1. Rh3Pt4Cu2 (No. 12): r²SCAN absorption of a small sphere in water (400 to 700 nm) 9.6 μm²/μm³, absorption of a small sphere in water (700 to 1350 nm) 1.9 μm²/μm³
2. Fe4ZnGaC2 (No. 187): r²SCAN absorption of a small sphere in water (400 to 700 nm) 13 μm²/μm³, absorption of a small sphere in water (700 to 1350 nm) 3.2 μm²/μm³
3. Sc2Ni3Si4 (No. 64): r²SCAN absorption of a small sphere in water (400 to 700 nm) 15 μm²/μm³, absorption of a small sphere in water (700 to 1350 nm) 5.1 μm²/μm³
4. SrRhGa11 (C2/m): r²SCAN absorption of a small sphere in water (400 to 700 nm) 8.3 μm²/μm³, absorption of a small sphere in water (700 to 1350 nm) 2.5 μm²/μm³
5. InN (F-43m): r²SCAN absorption of a small sphere in water (400 to 700 nm) 7.2 μm²/μm³, absorption of a small sphere in water (700 to 1350 nm) 3.7 μm²/μm³
6. Ca3Ag4Zn2 (C2/m): r²SCAN absorption of a small sphere in water (400 to 700 nm) 27 μm²/μm³, absorption of a small sphere in water (700 to 1350 nm) 5.0 μm²/μm³
7. MgCuZn (No. 74): r²SCAN absorption of a small sphere in water (400 to 700 nm) 15 μm²/μm³, absorption of a small sphere in water (700 to 1350 nm) 2.5 μm²/μm³
8. Nb2PtAu2 (No. 71): r²SCAN absorption of a small sphere in water (400 to 700 nm) 12 μm²/μm³, absorption of a small sphere in water (700 to 1350 nm) 4.2 μm²/μm³
9. La2RuPN (No. 129): r²SCAN absorption of a small sphere in water (400 to 700 nm) 17 μm²/μm³, absorption of a small sphere in water (700 to 1350 nm) 7.5 μm²/μm³
10. Au5In6 (C2/m): r²SCAN absorption of a small sphere in water (400 to 700 nm) 10 μm²/μm³, absorption of a small sphere in water (700 to 1350 nm) 2.0 μm²/μm³
11. RuRh2Pt (No. 166): r²SCAN absorption of a small sphere in water (400 to 700 nm) 6.7 μm²/μm³, absorption of a small sphere in water (700 to 1350 nm) 1.3 μm²/μm³
12. MgHfIn2 (No. 123): r²SCAN absorption of a small sphere in water (400 to 700 nm) 9.0 μm²/μm³, absorption of a small sphere in water (700 to 1350 nm) 5.0 μm²/μm³
13. YAgAuSi2 (No. 119): r²SCAN absorption of a small sphere in water (400 to 700 nm) 15 μm²/μm³, absorption of a small sphere in water (700 to 1350 nm) 6.4 μm²/μm³
14. SrSnSb (No. 129): r2SCAN+rVV10 absorption of a small sphere in water (400 to 700 nm) 21 μm²/μm³, absorption of a small sphere in water (700 to 1350 nm) 7.5 μm²/μm³
15. Hf4AuAlC2 (No. 187): r²SCAN absorption of a small sphere in water (400 to 700 nm) 17 μm²/μm³, absorption of a small sphere in water (700 to 1350 nm) 6.6 μm²/μm³
16. SrAlSn2 (P21/m): r²SCAN absorption of a small sphere in water (400 to 700 nm) 10 μm²/μm³, absorption of a small sphere in water (700 to 1350 nm) 6.1 μm²/μm³
17. NiCu2Al6 (No. 71): r²SCAN absorption of a small sphere in water (400 to 700 nm) 19 μm²/μm³, absorption of a small sphere in water (700 to 1350 nm) 1.8 μm²/μm³
18. LaMg2Pd4Zn (No. 166): r²SCAN absorption of a small sphere in water (400 to 700 nm) 26 μm²/μm³, absorption of a small sphere in water (700 to 1350 nm) 3.8 μm²/μm³
19. Cu5Zn7Ga (Imm2): r²SCAN absorption of a small sphere in water (400 to 700 nm) 9.2 μm²/μm³, absorption of a small sphere in water (700 to 1350 nm) 1.9 μm²/μm³
20. EuZn2Si2 (No. 139): r²SCAN absorption of a small sphere in water (400 to 700 nm) 11 μm²/μm³, absorption of a small sphere in water (700 to 1350 nm) 5.5 μm²/μm³
21. ordered SnAs0.5P0.5 (No. 166): r²SCAN absorption of a small sphere in water (400 to 700 nm) 7.3 μm²/μm³, absorption of a small sphere in water (700 to 1350 nm) 5.2 μm²/μm³
22. Sr2Pd2Cu (No. 71): r²SCAN absorption of a small sphere in water (400 to 700 nm) 23 μm²/μm³, absorption of a small sphere in water (700 to 1350 nm) 8.9 μm²/μm³
23. LaIr2AlB (Cmcm): r²SCAN absorption of a small sphere in water (400 to 700 nm) 16 μm²/μm³, absorption of a small sphere in water (700 to 1350 nm) 6.3 μm²/μm³
24. Ca3Al2 (No. 15): r²SCAN absorption of a small sphere in water (400 to 700 nm) 34 μm²/μm³, absorption of a small sphere in water (700 to 1350 nm) 5.1 μm²/μm³
25. Ag5Ga2 (C2/c): r²SCAN absorption of a small sphere in water (400 to 700 nm) 16 μm²/μm³, absorption of a small sphere in water (700 to 1350 nm) 2.6 μm²/μm³
26. Ca4Sn5Ge2 (No. 10): r²SCAN absorption of a small sphere in water (400 to 700 nm) 15 μm²/μm³, absorption of a small sphere in water (700 to 1350 nm) 8.1 μm²/μm³
27. Sr2Pd4Zn3In (P-4m2): r²SCAN absorption of a small sphere in water (400 to 700 nm) 30 μm²/μm³, absorption of a small sphere in water (700 to 1350 nm) 4.5 μm²/μm³
28. YRh4ZnIn2 (P4/mmm): r²SCAN absorption of a small sphere in water (400 to 700 nm) 14 μm²/μm³, absorption of a small sphere in water (700 to 1350 nm) 4.6 μm²/μm³
29. NbCuIn (No. 107): r²SCAN absorption of a small sphere in water (400 to 700 nm) 10 μm²/μm³, absorption of a small sphere in water (700 to 1350 nm) 5.8 μm²/μm³
30. Ba2CuGa7 (No. 115): r²SCAN absorption of a small sphere in water (400 to 700 nm) 13 μm²/μm³, absorption of a small sphere in water (700 to 1350 nm) 5.8 μm²/μm³
31. La4CNCl2 (No. 10): r²SCAN absorption of a small sphere in water (400 to 700 nm) 20 μm²/μm³, absorption of a small sphere in water (700 to 1350 nm) 14 μm²/μm³
32. NdIr3 (No. 166): r²SCAN absorption of a small sphere in water (400 to 700 nm) 11 μm²/μm³, absorption of a small sphere in water (700 to 1350 nm) 3.1 μm²/μm³